Calculated properties

Formula & Space group & System & Functional & Calculated energy gap [eV] \\
\hline
HfPtS₄ & P2/m & +1.5% (100) biaxial strain & optB86b-vdW & 0.71 \\